First-principles data

Task: estimate the r2SCAN result for orthorhombic Ti-Nb-Co-Ni compound TiNb₅Co₃Ni₃ (space group Imm2) (remark: doubtful: the cell and its end members may not have kept one structure).
Answer: energy of mixing from TiNb5Co6 and TiNb5Ni6 in the Immm structure 9.396 meV/atom